DFT results

low-cristobalite SiO2(101) (single-silanol coverage: 4.9 nm⁻²), band of the torsion of OH bonded to Hf (one mode per cell) at the reacting site before the step Hf-O-H* + ZnEt2 → Hf-O-ZnEt* + C2H6 (earlier: HfCl4 binds at O-H and loses Cl as HCl, then H2O replaces the grafted group's Cl with OH, releasing HCl (three times)), simulation cell of 1.6 nm²; rev-vdW-DF2 (remark: such values missed their lab check in r2SCAN+rVV10; less sure, as it couples to atoms that were held); band position (harmonic approximation) 419 cm-1